Computed values

[r2SCAN+rVV10] Cs₂ZnZrSe₄ in Fddd, No. 70: formation energy = -1.40 eV per atom
[HSE06] CaSc₇V₇O₂₈(SO₄) in I222, No. 23: formation energy = -2.89 eV per atom
[r2SCAN+rVV10] CsNbWO₅F₂ in Pmm2, No. 25: formation energy = -2.83 eV per atom
[HSE06] Al₂Cr₄O₉ in P321, No. 150: formation energy = -2.61 eV per atom
[r2SCAN] La₅Th₃Ge₆ in P1, No. 1: formation energy = -0.87 eV per atom
[r2SCAN] Ta2ReCoAl2 in C2/m: formation energy = -0.35 eV per atom
[r2SCAN] LiNi2Si in Fm-3m: formation energy = -0.48 eV per atom
[r2SCAN+rVV10] UO2(SO4) in C2/m: formation energy = -2.34 eV per atom; vs expt.: UO2(SO4) (phase not stated): formation enthalpy -1845.1 kJ/mol (298.15 K)
[r2SCAN] CsLaIr4Si4 in P4/mmm: formation energy = -0.81 eV per atom
[r2SCAN] RhCu3H in P3m1: formation energy = 0.02 eV per atom
[r2SCAN] NbGe₂ in Fddd, No. 70: formation energy = -0.29 eV per atom; vs expt.: NbGe2 (hexagonal, P6222): formation enthalpy -87.1 kJ/mol (298 K, derived from disproportionation temperature and thermodynamic data)
[r2SCAN] hollandite TiO₂ in I4/m, No. 87: formation energy = -3.26 eV per atom; vs expt.: TiO2 (phase not stated): formation enthalpy -944.7 kJ/mol (298 K)